First-principles data

1. TaRuIrCo [Pmmm]: DFT-PBEsol electron-phonon resistivity at 300 K 12.8 μΩ cm
2. Cu3Pt [Pmm2]: DFT-r2SCAN electron-phonon resistivity at 300 K 3.9 μΩ cm; vs measured: Cu3Pt (Fm-3m): resistivity = 1.8 μΩ cm (298 K, disordered, phonon part only)
3. Nb4ZnGaC2 [P-6m2]: DFT-PBEsol electron-phonon resistivity at 300 K 36.8 μΩ cm
4. body-centered cubic Na, -2.25% biaxial strain in (111), no Poisson relaxation: DFT-PBEsol electron-phonon resistivity at 300 K 3.0 μΩ cm; vs measured: unstrained Na (Im-3m): resistivity = 4.2 μΩ cm (273 K, printed as conductivity)
5. HfMoSi [P-62m]: DFT-PBEsol (remark: doubtful) electron-phonon resistivity at 300 K 107.8 μΩ cm
6. SrRhNiGa2 [I-4m2]: DFT-r2SCAN electron-phonon resistivity at 300 K 17.3 μΩ cm
7. ScHfN2 [P6_3/mmc]: DFT-r2SCAN electron-phonon resistivity at 300 K 19.9 μΩ cm
8. TaRh2Ga [P4/mmm], lattice parameters set to VRh2Ga values: DFT-r2SCAN electron-phonon resistivity at 300 K 8.2 μΩ cm
9. SiW [P4/nmm]: DFT-r2SCAN electron-phonon resistivity at 300 K 15.0 μΩ cm
10. Pd2AgZn6 [P-62m]: DFT-r2SCAN electron-phonon resistivity at 300 K 10.5 μΩ cm
11. Lu2InS [R-3m]: DFT-r2SCAN electron-phonon resistivity at 300 K 34.0 μΩ cm
12. Ta2TiWC2 [P3m1]: DFT-PBEsol (remark: doubtful) electron-phonon resistivity at 300 K 41.8 μΩ cm
13. Ga2TeSe [R-3m], shear strain of +3% between the [11-20] and [1-100] directions: DFT-PBEsol electron-phonon resistivity at 300 K 19.9 μΩ cm
14. TaB2 [Pmmn]: DFT-r2SCAN electron-phonon resistivity at 300 K 32.4 μΩ cm; vs measured: TaB2 (AlB2 type, P6/mmm): resistivity = 33 μΩ cm
15. Ti2VSi2Ge [Cmmm]: DFT-PBEsol electron-phonon resistivity at 300 K 53.8 μΩ cm
16. TaWMo2Si8 [Pmmm]: DFT-PBEsol electron-phonon resistivity at 300 K 22.6 μΩ cm
17. Zr3AlC2 MAX phase: DFT-PBEsol electron-phonon resistivity at 300 K 26.4 μΩ cm
18. LaNi3Zn2 [Cmmm]: DFT-PBEsol electron-phonon resistivity at 300 K 22.9 μΩ cm
19. ZrPd6In [P4/mmm]: DFT-r2SCAN electron-phonon resistivity at 300 K 8.2 μΩ cm
20. Zr4InSnN2 [P-6m2]: DFT-PBEsol electron-phonon resistivity at 300 K 25.0 μΩ cm
21. VNi2 [Immm], lattice parameters set to MoNi2 values: DFT-PBEsol electron-phonon resistivity at 300 K 20.2 μΩ cm
22. Sc3AlO [P6_3/mmc]: DFT-r2SCAN electron-phonon resistivity at 300 K 87.2 μΩ cm
23. TiRuAuPt [Pmmm]: DFT-r2SCAN (remark: doubtful) electron-phonon resistivity at 300 K 26.5 μΩ cm
24. Ba3Ca [I4/mmm], lattice parameters set to Ba3Sr values: DFT-PBEsol (remark: doubtful) electron-phonon resistivity at 300 K 111.5 μΩ cm